Computed values

## fcc La (Fm-3m)
DFT-PBEsol results
DOS near EF (about ±0.2 eV): 1.762 states/eV per atom
Fermi velocity averaged over the Fermi surface: 4.677 10⁵ m/s
polycrystalline shear modulus in the Voigt-Reuss-Hill approximation: 16.84 GPa
VRH Young's modulus: 42.18 GPa
elastic modulus C11: 42.95 GPa
elastic modulus C12: 21.10 GPa
experiment: C11 34.5 GPa (fcc, single crystal, 298 K, metastable fcc phase), C12 20.4 GPa (fcc, single crystal, 298 K, metastable fcc phase); La (dhcp, P63/mmc): shear modulus 14.9 GPa, Young's modulus 36.6 GPa (300 K)

## TiMo₂ (I4/mmm)
DFT-PBE results
DOS near EF (about ±0.2 eV): 0.803 states/eV per atom
polycrystalline shear modulus in the Voigt-Reuss-Hill approximation: 86.91 GPa
VRH Young's modulus: 227.0 GPa
elastic modulus C11: 380.4 GPa
elastic modulus C12: 98.20 GPa
elastic modulus C13: 119.7 GPa

## PbHgF3 (R3c)
PBE+D3(BJ) results
DOS near EF (about ±0.2 eV): 0.562 states/eV per atom

## MoPdGe (P4/nmm)
WC results
DOS near EF (about ±0.2 eV): 0.638 states/eV per atom

## Sc₂TiNbAg₄ (Pmm2)
DFT-PBEsol results
DOS near EF (about ±0.2 eV): 1.072 states/eV per atom
spin polarization around the Fermi energy: 21.25 %
largest local magnetic moment (spin contribution): 0.639 μB

## Au₃PdSn₄ (P-3m1)
DFT-PBE results
DOS near EF (about ±0.2 eV): 0.320 states/eV per atom

## Ga2Al2N3As (Cm), +3% biaxial strain in the (010) plane, other dimensions held
DFT-PBEsol results
DOS near EF (about ±0.2 eV): 0.075 states/eV per atom

## HfSc3N4 (Pm-3m)
RPBE results
DOS near EF (about ±0.2 eV): 0.151 states/eV per atom

## TiNbMo₂ (C2/m), [001]–[010] shear strain: +1.5%
DFT-PBE results
DOS near EF (about ±0.2 eV): 1.130 states/eV per atom
Fermi velocity averaged over the Fermi surface: 4.473 10⁵ m/s
strain energy: 0.798 meV atom⁻¹
shear stress τ: 1.033 GPa

## RhCo (R-3m), -1.5% biaxial strain in the (0001) plane
DFT-PBE results
DOS near EF (about ±0.2 eV): 1.465 states/eV per atom
Fermi velocity averaged over the Fermi surface: 3.519 10⁵ m/s
spin polarization around the Fermi energy: -27.43 %
largest local magnetic moment (spin contribution): 1.834 μB
strain energy: 9.437 meV atom⁻¹
direction-averaged in-plane stress σip (positive for tension): -8.019 GPa

## SnSi₃C₂Ge₂ (Pmm2)
rev-vdW-DF2 results
DOS near EF (about ±0.2 eV): 0.213 states/eV per atom

## FeNiB₂ (Amm2)
DFT (LDA) results
DOS near EF (about ±0.2 eV): 0.501 states/eV per atom
Fermi velocity averaged over the Fermi surface: 2.300 10⁵ m/s
spin polarization around the Fermi energy: -8.13 %
largest local magnetic moment (spin contribution): 0.458 μB

## NbPI (P3m1)
DFT-PBEsol results
DOS near EF (about ±0.2 eV): 1.018 states/eV per atom
Fermi velocity averaged over the Fermi surface: 2.964 10⁵ m/s

## TaGe (P6₃/mmc)
DFT-PBE results
DOS near EF (about ±0.2 eV): 0.859 states/eV per atom

## scandium monoselenide (Fm-3m), at the lattice parameters of YSe
DFT-PBE results
DOS near EF (about ±0.2 eV): 0.838 states/eV per atom
Fermi velocity averaged over the Fermi surface: 5.069 10⁵ m/s
polycrystalline shear modulus in the Voigt-Reuss-Hill approximation: 23.67 GPa
VRH Young's modulus: 59.00 GPa
elastic modulus C11: 86.83 GPa
elastic modulus C12: 14.72 GPa

## Ta₄NbC₅ (P-6m2), at the lattice parameters of Ta₄NbN₅
DFT-PBE results
DOS near EF (about ±0.2 eV): 0.714 states/eV per atom